## ZrCl₄ on an otherwise clean Ti(0001) surface, coverage 0.84 × 10¹⁴ cm⁻², molecular state
vdW-DF2 results
remark: partly dissociated, with a bond stretched by over 18%; may include a change of the slab's magnetic state; at best metastable, as a reacted form is lower in r2SCAN+rVV10
shortest Zr-Ti bond length between adsorbate and surface: 2.64 Å